compound, space group, case, method, remark, result
cubic BAs, -, Pd substituting for B, r2SCAN with HSE06 band edges, -, zero-phonon line (ZPL) for electron capture at q = +1 1.20 eV
rhombohedral YOF, -, Se substituting for O, r2SCAN with HSE06 band edges, -, "zero-phonon line (ZPL) for electron capture at q = +2 4.35 eV; lattice reorganization energy λ (e⁻ capture, initial q = +2) 2.88 eV; mean phonon energy of the q → q − 1 electron-capture transition with q = +2 44 meV; lower limit of the Huang-Rhys parameter for electron capture at q = +2 65.1; classical electron capture barrier for charge state +2 0.19 eV; emission bandwidth at room temperature for electron capture by a center of charge +2 1.01 eV"
cubic ordered In0.75Al0.25As, P-43m, "Ir substituting for Al, ordered phase of the alloy", DD-RSH-CAM, -, "E_ZPL (hole capture, initial charge 0) 0.64 eV; Franck–Condon shift for hole capture at charge 0 0.15 eV; mean phonon energy Eph for capture of a hole by the 0 charge state 20 meV; Huang–Rhys factor S (lower bound, hole capture, q = 0) 7.3; classical activation energy for non-radiative capture of a hole by the defect with charge 0 0.41 eV; vertical emission energy for radiative hole capture by the 0 state 0.49 eV"
monoclinic As2Se3, -, "Ir substituting for As, site 4e (3 × Se, mean bond length 2.43 Å)", r2SCAN+rVV10 with HSE06 band edges, a lower state may be missing, "E_ZPL (hole capture, initial charge -2) 1.27 eV"
orthorhombic Si2CN4, Aea2, Mo substituting for Si, HSE, -, "E_ZPL (hole capture, initial charge -1) 3.73 eV; Franck–Condon shift for hole capture at charge -1 1.21 eV; mean phonon energy Eph for capture of a hole by the -1 charge state 88 meV; classical activation energy for non-radiative capture of a hole by the defect with charge -1 1.33 eV; vertical emission energy for radiative hole capture by the -1 state 2.53 eV; full width at half maximum of the emission band at room temperature for hole capture at charge -1 0.79 eV"
wurtzite CdSe, P63mc, interstitial Pt, DD-RSH-CAM, a lower state may be missing; this method missed its lab check on levels, "zero-phonon line (ZPL) for electron capture at q = +1 1.23 eV; lattice reorganization energy λ (e⁻ capture, initial q = +1) 0.54 eV; luminescence band maximum for radiative capture of an electron by the defect with charge +1 0.69 eV; emission bandwidth at room temperature for electron capture by a center of charge +1 0.40 eV"
CdTe, -, Ti substituting for Cd, HSE, this method missed its lab check on levels, "zero-phonon line (ZPL) for electron capture at q = +1 0.87 eV; lattice reorganization energy λ (e⁻ capture, initial q = +1) 0.22 eV; mean phonon energy of the q → q − 1 electron-capture transition with q = +1 17 meV; lower limit of the Huang-Rhys parameter for electron capture at q = +1 12.7; classical electron capture barrier for charge state +1 0.49 eV; luminescence band maximum for radiative capture of an electron by the defect with charge +1 0.65 eV"
YAG (Al5Y3O12), -, "Re substituting for Al, at the 16a Wyckoff position with 6 O nearest neighbours, average distance 1.92 Å", HSE, -, "zero-phonon line (ZPL) for electron capture at q = +2 4.14 eV; lattice reorganization energy λ (e⁻ capture, initial q = +2) 1.02 eV; mean phonon energy of the q → q − 1 electron-capture transition with q = +2 92 meV; lower limit of the Huang-Rhys parameter for electron capture at q = +2 11.1; classical electron capture barrier for charge state +2 2.37 eV; luminescence band maximum for radiative capture of an electron by the defect with charge +2 3.12 eV"
Ga3AlP4, P-43m, "Ag on Al's site, an ordered alloy", DD-RSH-CAM, -, "zero-phonon line (ZPL) for electron capture at q = -1 1.39 eV; lattice reorganization energy λ (e⁻ capture, initial q = -1) 0.19 eV; mean phonon energy of the q → q − 1 electron-capture transition with q = -1 30 meV; lower limit of the Huang-Rhys parameter for electron capture at q = -1 6.5; classical electron capture barrier for charge state -1 1.88 eV; luminescence band maximum for radiative capture of an electron by the defect with charge -1 1.20 eV"
cubic ordered Mg0.25Zn0.75Se, P-43m, "Cu substituting for Mg, ordered phase of the alloy", r2SCAN with HSE06 band edges, this method missed its lab check on levels, "zero-phonon line (ZPL) for electron capture at q = 0 1.64 eV; lattice reorganization energy λ (e⁻ capture, initial q = 0) 0.23 eV; mean phonon energy of the q → q − 1 electron-capture transition with q = 0 21 meV; lower limit of the Huang-Rhys parameter for electron capture at q = 0 10.8; classical electron capture barrier for charge state 0 2.18 eV; emission bandwidth at room temperature for electron capture by a center of charge 0 0.26 eV"
ZrSiO4, I41/amd, Rh on Si's site, HSE, -, "zero-phonon line (ZPL) for electron capture at q = 0 3.32 eV; lattice reorganization energy λ (e⁻ capture, initial q = 0) 0.87 eV; mean phonon energy of the q → q − 1 electron-capture transition with q = 0 76 meV; classical electron capture barrier for charge state 0 1.72 eV; luminescence band maximum for radiative capture of an electron by the defect with charge 0 2.45 eV; emission bandwidth at room temperature for electron capture by a center of charge 0 0.64 eV"
greenockite (CdS), -, Au substituting for Cd, DD-RSH-CAM, a lower state may be missing; this method missed its lab check on levels, "zero-phonon line (ZPL) for electron capture at q = 0 1.58 eV; lattice reorganization energy λ (e⁻ capture, initial q = 0) 0.38 eV; mean phonon energy of the q → q − 1 electron-capture transition with q = 0 29 meV; classical electron capture barrier for charge state 0 0.96 eV; luminescence band maximum for radiative capture of an electron by the defect with charge 0 1.20 eV; emission bandwidth at room temperature for electron capture by a center of charge 0 0.35 eV"
tetragonal GeO2, -, Ni substituting for Ge, DD-RSH-CAM, this method missed its lab check on levels, "E_ZPL (hole capture, initial charge -2) 2.83 eV; Franck–Condon shift for hole capture at charge -2 0.90 eV; mean phonon energy Eph for capture of a hole by the -2 charge state 90 meV; Huang–Rhys factor S (lower bound, hole capture, q = -2) 10.0; classical activation energy for non-radiative capture of a hole by the defect with charge -2 1.04 eV; vertical emission energy for radiative hole capture by the -2 state 1.93 eV"
cristobalite-like GeSe2, I-42d, interstitial Au, HSE, a lower state may be missing; this method missed its lab check on levels, "E_ZPL (hole capture, initial charge 0) 2.08 eV; Franck–Condon shift for hole capture at charge 0 0.80 eV; mean phonon energy Eph for capture of a hole by the 0 charge state 18 meV; Huang–Rhys factor S (lower bound, hole capture, q = 0) 44.8; classical activation energy for non-radiative capture of a hole by the defect with charge 0 0.51 eV; vertical emission energy for radiative hole capture by the 0 state 1.28 eV"
YAl3N4, Cm, "Li on Y's site, an ordered alloy", DD-RSH-CAM, a charge may not be stable; not converged with the cell's size, "E_ZPL (hole capture, initial charge -1) 2.33 eV; Franck–Condon shift for hole capture at charge -1 1.84 eV; classical activation energy for non-radiative capture of a hole by the defect with charge -1 0.03 eV"
cubic ordered ZnSe0.25S0.75, P-43m, "Sb substituting for Zn, ordered phase of the alloy", DD-RSH-CAM, -, "E_ZPL (hole capture, initial charge 0) 2.54 eV; Franck–Condon shift for hole capture at charge 0 0.61 eV; mean phonon energy Eph for capture of a hole by the 0 charge state 22 meV; Huang–Rhys factor S (lower bound, hole capture, q = 0) 27.7; classical activation energy for non-radiative capture of a hole by the defect with charge 0 1.53 eV; vertical emission energy for radiative hole capture by the 0 state 1.93 eV"